Computed values

isolated neutral Zn–Cs atom pair, most stable electronic state found, E = 0 for the dissociated atoms by scalar-relativistic CCSD(T) (remark: not checked against measurements) => interaction energy ΔE$_{int}$ at 1.6 Å 18.83 eV, interaction energy ΔE$_{int}$ at 1.8 Å 10.21 eV, interaction energy ΔE$_{int}$ at 2 Å 5.936 eV, interaction energy ΔE$_{int}$ at 2.2 Å 3.643 eV, interaction energy ΔE$_{int}$ at 2.4 Å 2.319 eV, interaction energy ΔE$_{int}$ at 2.6 Å 1.530 eV
an isolated pair of neutral K and Rb atoms, lowest electronic state found, relative to the separate atoms by scalar-relativistic LDA (remark: not checked against measurements) => interaction energy ΔE$_{int}$ at 3.25 Å -0.445 eV, interaction energy ΔE$_{int}$ at 3.5 Å -0.578 eV
isolated neutral Zn–Tl atom pair, most stable electronic state found, E = 0 for the dissociated atoms by scalar-relativistic PBE0 (remark: not checked against measurements) => interaction energy ΔE$_{int}$ at 0.35 Å 8459.0 eV, interaction energy ΔE$_{int}$ at 0.4 Å 5802.5 eV, interaction energy ΔE$_{int}$ at 0.45 Å 4105.4 eV, interaction energy ΔE$_{int}$ at 0.5 Å 2948.0 eV, interaction energy ΔE$_{int}$ at 0.6 Å 1552.7 eV, interaction energy ΔE$_{int}$ at 0.7 Å 869.3 eV
isolated neutral Sc–Zr atom pair, most stable electronic state found, E = 0 for the dissociated atoms by scalar-relativistic CCSD(T) (remark: not checked against measurements) => interaction energy ΔE$_{int}$ at 0.9 Å 195.6 eV, interaction energy ΔE$_{int}$ at 1 Å 125.1 eV, interaction energy ΔE$_{int}$ at 1.1 Å 80.58 eV, interaction energy ΔE$_{int}$ at 1.2 Å 52.25 eV, interaction energy ΔE$_{int}$ at 1.3 Å 33.72 eV, interaction energy ΔE$_{int}$ at 1.4 Å 21.44 eV
isolated neutral Ne–Cl atom pair, most stable electronic state found, E = 0 for the dissociated atoms by scalar-relativistic MP2 (remark: not checked against measurements) => interaction energy ΔE$_{int}$ at 1.6 Å 4.492 eV, interaction energy ΔE$_{int}$ at 1.8 Å 2.128 eV, interaction energy ΔE$_{int}$ at 2 Å 0.979 eV, interaction energy ΔE$_{int}$ at 2.2 Å 0.435 eV, interaction energy ΔE$_{int}$ at 2.4 Å 0.182 eV, interaction energy ΔE$_{int}$ at 2.6 Å 0.069 eV
isolated neutral F–Ni atom pair, most stable electronic state found, E = 0 for the dissociated atoms by scalar-relativistic ωB97M-V (remark: not checked against measurements) => interaction energy ΔE$_{int}$ at 1.5 Å -3.328 eV
an isolated pair of neutral Mg and Ti atoms, lowest electronic state found, relative to the separate atoms by scalar-relativistic MP2 (remark: not checked against measurements) => interaction energy ΔE$_{int}$ at 0.45 Å 814.4 eV, interaction energy ΔE$_{int}$ at 0.5 Å 595.3 eV, interaction energy ΔE$_{int}$ at 0.6 Å 342.9 eV, interaction energy ΔE$_{int}$ at 0.7 Å 216.7 eV, interaction energy ΔE$_{int}$ at 0.8 Å 146.9 eV, interaction energy ΔE$_{int}$ at 0.9 Å 102.3 eV
isolated neutral Ar–I atom pair, most stable electronic state found, E = 0 for the dissociated atoms by scalar-relativistic r2SCAN (remark: not checked against measurements) => interaction energy ΔE$_{int}$ at 0.6 Å 999.3 eV, interaction energy ΔE$_{int}$ at 0.7 Å 601.8 eV, interaction energy ΔE$_{int}$ at 0.8 Å 385.8 eV, interaction energy ΔE$_{int}$ at 0.9 Å 259.4 eV, interaction energy ΔE$_{int}$ at 1 Å 178.9 eV, interaction energy ΔE$_{int}$ at 1.1 Å 124.7 eV
isolated neutral Li–In atom pair, most stable electronic state found, E = 0 for the dissociated atoms by scalar-relativistic Hartree-Fock (remark: not checked against measurements) => interaction energy ΔE$_{int}$ at 0.1 Å 9842.6 eV, interaction energy ΔE$_{int}$ at 0.125 Å 6784.8 eV, interaction energy ΔE$_{int}$ at 0.15 Å 4936.3 eV, interaction energy ΔE$_{int}$ at 0.2 Å 2933.9 eV, interaction energy ΔE$_{int}$ at 0.25 Å 1894.1 eV, interaction energy ΔE$_{int}$ at 0.3 Å 1262.3 eV
an isolated pair of neutral Ti and Re atoms, lowest electronic state found, relative to the separate atoms by scalar-relativistic ωB97M-V (remark: not checked against measurements; lacks spin-orbit coupling, which matters here) => interaction energy ΔE$_{int}$ at 1 Å 126.7 eV, interaction energy ΔE$_{int}$ at 1.1 Å 74.52 eV, interaction energy ΔE$_{int}$ at 1.2 Å 42.86 eV, interaction energy ΔE$_{int}$ at 1.3 Å 23.50 eV, interaction energy ΔE$_{int}$ at 1.4 Å 11.95 eV, interaction energy ΔE$_{int}$ at 1.5 Å 5.398 eV
an isolated pair of neutral Ir and Au atoms, lowest electronic state found, relative to the separate atoms by scalar-relativistic MP2 (remark: not checked against measurements; lacks spin-orbit coupling, which matters here; less sure, as one determinant describes the pair poorly) => interaction energy ΔE$_{int}$ at 1.6 Å 19.75 eV, interaction energy ΔE$_{int}$ at 1.8 Å 6.244 eV
isolated neutral Fe–Co atom pair, most stable electronic state found, E = 0 for the dissociated atoms by scalar-relativistic MP2 (remark: not checked against measurements) => interaction energy ΔE$_{int}$ at 0.6 Å 574.1 eV, interaction energy ΔE$_{int}$ at 0.7 Å 312.2 eV, interaction energy ΔE$_{int}$ at 0.9 Å 100.9 eV, interaction energy ΔE$_{int}$ at 1 Å 55.19 eV, interaction energy ΔE$_{int}$ at 2 Å -1.265 eV
isolated neutral Ti–Rb atom pair, most stable electronic state found, E = 0 for the dissociated atoms by scalar-relativistic Hartree-Fock (remark: not checked against measurements) => interaction energy ΔE$_{int}$ at 2 Å 5.349 eV, interaction energy ΔE$_{int}$ at 2.2 Å 3.400 eV, interaction energy ΔE$_{int}$ at 2.4 Å 2.388 eV, interaction energy ΔE$_{int}$ at 2.6 Å 1.810 eV, interaction energy ΔE$_{int}$ at 2.8 Å 1.440 eV
isolated neutral Re–Au atom pair, most stable electronic state found, E = 0 for the dissociated atoms by scalar-relativistic Hartree-Fock (remark: not checked against measurements) => interaction energy ΔE$_{int}$ at 1 Å 321.8 eV
isolated neutral Na–La atom pair, most stable electronic state found, E = 0 for the dissociated atoms by scalar-relativistic ωB97M-V (remark: not checked against measurements) => interaction energy ΔE$_{int}$ at 0.2 Å 10775.6 eV, interaction energy ΔE$_{int}$ at 0.25 Å 6640.2 eV, interaction energy ΔE$_{int}$ at 0.3 Å 4409.2 eV, interaction energy ΔE$_{int}$ at 0.35 Å 3043.1 eV, interaction energy ΔE$_{int}$ at 0.4 Å 2138.9 eV, interaction energy ΔE$_{int}$ at 0.45 Å 1542.5 eV
isolated neutral He–As atom pair, most stable electronic state found, E = 0 for the dissociated atoms by scalar-relativistic PBE0 (remark: not checked against measurements) => interaction energy ΔE$_{int}$ at 1.3 Å 4.375 eV, interaction energy ΔE$_{int}$ at 1.4 Å 3.358 eV, interaction energy ΔE$_{int}$ at 1.5 Å 2.731 eV, interaction energy ΔE$_{int}$ at 1.6 Å 2.342 eV, interaction energy ΔE$_{int}$ at 1.8 Å 1.714 eV, interaction energy ΔE$_{int}$ at 2 Å 0.954 eV